Calculated properties

Task: estimate the PBEsol result for tantalum(V) oxide (Pmmn, no. 59).
Answer: structural energy difference relative to the I4/mmm form -149.9 meV/atom